DFT results

HISS gives N-Nb2O5 an electron effective mass of 0.67 electron masses. In experiments on Nb2O5 (α), the electron mass is 4 m_e (oxygen-deficient, n-type, Seebeck effect).
PBEsol predicts that ScTlTe2O8 in P-3m1, trigonal (remark: doubtful) has an electron effective mass of 0.88 electron masses.
SOGGA predicts that RaAs2O6 in P-31m, trigonal has an electron effective mass of 0.40 electron masses.
PBEsol gives vacancy-ordered double perovskite Rb2PtCl6 (+1% equibiaxial strain in (001)) (remark: doubtful: the result may have an error that comes from the set-up or the analysis) an electron effective mass of 0.70 electron masses.
GLLB-SC predicts that Sc2GaF9 in P-3m1 has an electron effective mass of 1.10 electron masses.
r2SCAN+D3(BJ) predicts that Mo2S2SeTe in P3m1 (-3% biaxial strain in the (0001) plane) has an electron effective mass of 0.50 electron masses.
HSE06 gives Na2MgGeS4 in I-42m an electron effective mass of 0.56 electron masses.
PBEsol predicts that MgZn5S4Se2 in P3m1, trigonal (P = 4 GPa) has an electron effective mass of 0.17 electron masses.
PBEsol gives K2UO4 in Cmmm (remark: doubtful) an electron effective mass of 7.39 electron masses.
LDA predicts that C3H5Br5NNb in Pna21 (remark: doubtful) has an electron effective mass of 3.15 electron masses.
r²SCAN gives Mg2Mn2S3Se in Cm, monoclinic (uniaxially strained by +3% along [001], zero transverse strain) an electron effective mass of 1.42 electron masses.
PBEsol predicts that chalcopyrite LiGaTe2 (remark: doubtful) has an electron effective mass of 0.50 electron masses.
PBEsol predicts that NaRa2ReO6 in Fm-3m has an electron effective mass of 0.90 electron masses.
rev-vdW-DF2 predicts that C3ClN in P21/m (at 3 GPa) has an electron effective mass of 0.90 electron masses.
LDA predicts that Sn2H7N3O2 in P-1, triclinic has an electron effective mass of 1.10 electron masses.
r2SCAN-L gives palmierite-type Sr3V2O8 (+3% equibiaxial strain in (0001)) an electron effective mass of 2.21 electron masses.
rVV10 gives C6H8Br2N2Ni in P2/c, monoclinic an electron effective mass of 1.88 electron masses.
PBEsol gives β-Ge3N4 in P63/m an electron effective mass of 0.25 electron masses.
PBEsol+D3(BJ)-ATM predicts that CaOF in C2/m, monoclinic has an electron effective mass of 1.34 electron masses.
HSE06+D3 gives C5H9NO6S in P-1, triclinic ([001] axis strained uniaxially by -1.5%) (remark: doubtful) an electron effective mass of 3.94 electron masses.
LAK predicts that Be8CoIrAl2 in P-4m2, tetragonal ([100] axis strained uniaxially by -1%) has an electron effective mass of 0.39 electron masses.
r2SCAN+rVV10 predicts that MgS in P3m1, trigonal has an electron effective mass of 0.27 electron masses.
mBEEF gives RbKCdO2 in I4mm, tetragonal (+1.5% equibiaxial strain in (001)) an electron effective mass of 0.73 electron masses.
LAK predicts that HfTi3O8 in C222 has an electron effective mass of 0.77 electron masses.